Computed values

When a Si atom (in Cl3Si; bonded to 3 Cl, and to O of the surface) of reacted SiCl4 (split into Cl3Si (on O) and Cl (with no bond to the surface)) on amorphous Ta2O5 with 4.7 OH per nm² (coverage 0.79 per nm²) is calculated with r2SCAN+rVV10 (remark: one small patch, and a learned potential made the glass; the surface is metastable, as it has a lower form; other products may be lower), the smallest bond length d(Si–Cl) is 2.02 angstrom, the maximum bond distance r_max(Si–Cl) is 2.05 angstrom, the adsorbate–surface Si–O bond length is 1.60 angstrom and the height along the surface normal, measured from the adsorbate-free slab's topmost heavy atom is 0.0 angstrom.